Computed values

[r2SCAN] intermetallic TiPtAl₂ in Fm3̄m, no. 225: compression modulus = 154 GPa
[PBE] magnesium manganese selenide (MgMnSe₂) in Cm, no. 8: net magnetization = 1.25 μB/atom
[PBEsol] SSeW, 2D sheet, in-plane ε_xx = ε_yy = +0.8%: computed energy band gap = 1.72 eV
[PBE] ilmenite-type MgGeO3 in R-3: hole effective mass m_h* harmonically averaged over directions = 2.034 m0